We ran RPBE on rescaled r2SCAN geometries on bromine in an interstitial position in HfN (space group No. 225) (kick-out configuration with Br on the N site, in equilibrium with 1 bar Br2, provided no compound precipitates) (remark: not checked against measurements; the small cell strains the interstitial, raising its energy) and found that its log₁₀ solubility of Br (Br/host atomic ratio) at 100 °C is -139.2, its log₁₀ solubility of Br (Br/host atomic ratio) at 400 °C is -79.3 and its log₁₀ solubility of Br (Br/host atomic ratio) at 800 °C is -51.4.